| Formula | Symmetry | Theory | n_max − n_min | Index of refraction (n) |
|---|---|---|---|---|
| Hf7TiO16 | P-1 | HSE06, of the electrons alone, at long wavelengths | 0.075 | 2.109 |
| LaY3Sc4O12 | Pm | HSE06, of the electrons alone, at long wavelengths | 0.047 | 2.032 |
| Al2Te4O11 | P21/c | HSE06, of the electrons alone, at long wavelengths | 0.043 | 1.908 |
| ErNbO4 | C2/c | r2SCAN, of the electrons alone, at long wavelengths | 0.115 | 2.124 |